First-principles data

BiP (F-43m, #216) by r2SCAN → heat of formation 0.42 eV atom⁻¹
PtNbS2Se2 (P2/m, #10) by PBE+D3(BJ) → lowest optical-branch frequency at the BZ center (negative for an imaginary mode) -142.7 cm⁻¹
SnGeSe2 (Pmc21), -1.5% uniaxial strain along [100] by rVV10 (remark: without LO-TO splitting) → highest phonon wavenumber at q = 0 (without LO–TO splitting) 203 cm⁻¹
AgIrW2 (Pmm2, #25) by PBEsol → N(E) within ~0.2 eV of EF 0.683 states/eV per atom, Fermi-surface average of vF 3.855 10⁵ m/s